HSE06 run on ordered Al0.5In0.5N (P-4m2) (remark: doubtful: it includes the strain energy of another functional's geometry) finished: ΔH_mix relative to AlN (F-43m) and InN (F-43m) = 64.85 meV per atom